DFT-HSE06 predicts that Re on W's site beside O on Se's site in free-standing monolayer 2H-WSe2 (remark: such sites, shapes and spins missed their lab check) has a minimum Re–O distance for defect charge 0 of 2.06 Å, a Re Bader charge, charge state 0 of 0.88 e, a minimum O–W distance for defect charge 0 of 2.04 Å, an O Bader charge, charge state 0 of -1.12 e, a μ<sub>spin</sub>, net, at charge -1 of 0.0 Bohr magnetons and a minimum Re–O distance for defect charge -1 of 2.06 Å.
DFT-PBEsol predicts that wurtzite-type ZnO ((0001)-oriented film, ε = 0% (biaxial), monodomain) (remark: not checked against measurements) has an elastic constant C<sub>11</sub> of 203 GPa, an elastic constant C<sub>12</sub> of 124 GPa, an elastic constant C<sub>13</sub> of 110 GPa, an elastic constant C<sub>33</sub> of 217 GPa and an elastic constant C<sub>44</sub> of 36 GPa.
ωB97X-D3(BJ) gives the first-order saddle point on the gas-phase reaction path from MoCl<sub>5</sub> + Si(NH<sub>2</sub>)(OSiH<sub>3</sub>)<sub>3</sub> to Mo(NHSi(OSiH<sub>3</sub>)<sub>3</sub>)Cl<sub>4</sub> + HCl (doublet path; second reactant: a molecular model of an amino group on oxide; surface modeled: silicon oxynitride) a breaking Mo–Cl bond length of 2.76 Å, a breaking-bond Mo-Cl MBO of 0.50, a breaking H–N bond length of 1.52 Å, a breaking-bond H-N MBO of 0.16, a d(Mo–N) of the forming bond of 2.00 Å and a Mayer bond order between the bond-forming Mo and N atoms of 0.86.
r2SCAN+rVV10 gives B_Se in free-standing monolayer 2H-MoSe<sub>2</sub> (remark: such values missed their lab check) a (+1/0) defect level above the top of the valence band of -0.20 eV, a (+1/0) defect level below the bottom of the conduction band of 1.77 eV, a (+1/0) charge transition level relative to the vacuum level of -5.78 eV, a (0/-1) defect level above the top of the valence band of 0.64 eV, a (0/-1) defect level below the bottom of the conduction band of 0.93 eV and a (0/-1) charge transition level relative to the vacuum level of -4.94 eV.
DFT-PBEsol gives fluorine-vacancy-assisted migration of fluorine-site chlorine in cubic calcium difluoride (CaF<sub>2</sub>) in #225 (path: the lowest for long-range travel, charge +1) (remark: not checked against measurements) a lowest eigenvalue of the saddle-point elastic dipole tensor relative to the orientation-averaged ground state (positive for lattice expansion) of -0.8 eV, a middle principal value of the elastic dipole difference between the transition state and the orientational average of the ground state, positive for expansion of 0.9 eV and a largest principal value of the saddle-point elastic dipole tensor relative to the orientationally averaged ground-state dipole tensor (positive for lattice expansion) of 6.2 eV.
r2SCAN+rVV10 gives layered hexagonal AlN (layers constrained to be planar) with 8.33% of the cations replaced by La atoms that fill adjacent basal planes one after another (fully relaxed Al<sub>44</sub>La<sub>4</sub>N<sub>48</sub> supercell) (remark: not checked against measurements) a total energy difference with respect to the wurtzite phase of 307.9 meV per formula unit.
DFT-r2SCAN predicts that ZrO<sub>2</sub> in the tetragonal P42/nmc structure with Lu replacing 18.8% of the cations, charge-balanced by vacancies on 4.69% of the O sites (unstressed, disorder represented by a single Zr<sub>26</sub>Lu<sub>6</sub>O<sub>61</sub> quasirandom cell) (remark: not checked against measurements; the tetragonal cell has distorted in this method; nearer to cubic than to tetragonal) has a calculated energy band gap (counting any defect levels) of 4.18 eV.
PBE0-D3(BJ) on r2SCAN+rVV10 geometries gives the reaction Si-CH3 + HF → Si-F + CH4 of one molecule with one Si-CH3 bond in carbon-doped oxide (SiCOH) with one CH3 for every three Si (amorphous Si<sub>30</sub>C<sub>10</sub>O<sub>55</sub>H<sub>30</sub> model) (arithmetic mean across 3 typical bonds) (remark: the same calculation in r2SCAN+rVV10 missed its lab check on reaction energies; the glass is a bond-switching model) an energy change on reaction (starting from the free gas and the empty glass, by-product lost to the gas phase, negative if energetically favoured) of -1.36 eV.
a collision-limit estimate on PBE0-D3(BJ) predicts that the gas-phase reaction SiF3(hfac) → SiF3 + hfac (hfac: hexafluoroacetylacetonato) (remark: not checked against measurements) has an upper bound on log10(k∞/s⁻¹) at 200 °C of -27.2, an upper bound on log10(k∞/s⁻¹) at 300 °C of -18.8 and an upper bound on log10(k∞/s⁻¹) at 400 °C of -12.9.
ωB97M-V//ωB97X-D3(BJ) gives the gas-phase dissociation TaCl3(OEt)⁺ → TaCl2(OEt) + Cl⁺ (remark: not checked against measurements; spin-contaminated) a D(0 K) of 10.80 eV.
r2SCAN molecular dynamics predicts that the recoil ejection of SiF from the surface of Si0.5Ge0.5(100)-(2×1), with one H on each dimer atom, then modified (H replaced by F: 1.6 per nm²) (COM kick to SiF along the outward normal, E<sub>recoil</sub> = 7.469 eV, 3 Si-Ge bonds to slab, group's Si at depth 1.53 Å from topmost atom, A<sub>cell</sub> = 1.22 nm², T = 0 K, one run) has a max. displacement in the slab as the SiF group gets clear of 1.30 Å.
r2SCAN+rVV10 gives a C atom (in CH3; bonded to 3 H, and to Si of the surface; one of 3 alike) of reacted GaMe3 (split into Ga (on N) and 3 × CH3 (on Si)) on β-Si<sub>3</sub>N<sub>4</sub> (0001) surface without adsorbates (surface coverage 0.67 nm⁻²) (remark: the surface is metastable, as it has a lower form; other products may be lower) a bond distance R(C–H) of 1.09 Å, a d(C–Si_surf) of 1.86 Å and a height above the topmost non-hydrogen atom of the adsorbate-free surface of 1.4 Å.
HSE06 on r2SCAN geometries predicts that Ge replacing Ga at the I<sub>2</sub> fault, (0001) plane, in hexagonal gallium mononitride (GaN) in #186 (q = +1) (remark: not checked against measurements) has a dopant segregation energy at the site closest to the fault plane, taken from the side of the polar fault with the lower dopant energy, negative values meaning segregation is favored of 0.098 eV and a dopant segregation energy at the most favorable site near the fault, taken from the side of the polar fault with the lower dopant energy, negative values meaning segregation is favored of -0.005 eV.
PBE0-D3(BJ)//ωB97X-D3(BJ) gives the gas-phase dissociative ionization e⁻ + MoO2Et → Mo(O)Et + O⁺ + 2 e⁻ (remark: not checked against measurements) a thermochemical threshold at 0 K of 20.42 eV.
PBE0-D3(BJ)//ωB97X-D3(BJ) gives the gas-phase ion-pair formation e⁻ + GaCl(NMe2) → Ga(NMe2)⁺ + Cl⁻ + e⁻ (remark: not checked against measurements) a thermochemical threshold at 0 K of 6.31 eV.
ωB97M-V/SMD//B3LYP-D4 with no outer waters gives the aqueous conversion of [Ru(C7H4O3)(H2O)4]⁺ (octahedral, doublet, ligand bound by 1 carboxyl O and 1 phenolic O) to [Ru(C7H5O3)(OH)(H2O)4]⁺ (octahedral, doublet, ligand bound by 1 carboxyl O, protonated at phenolic O) (balanced by liquid water; ligand, in any protonation state: salicylate) (remark: not checked against measurements) a standard-state Gibbs free energy change (25 °C) of 12.7 kJ mol⁻¹.